Simulation summary

Within HSE06 on r²SCAN+rVV10 geometries, a freestanding HfO₂ membrane with (101) faces and 7 cation layers, derived from the polar oIII polymorph (Pca2_1) (polar along c, both faces bare) (remark: not checked against measurements) is found to have an energy of the crystal that it was cut from relative to the bulk monoclinic (P21/c) phase of 72.4 meV per cation.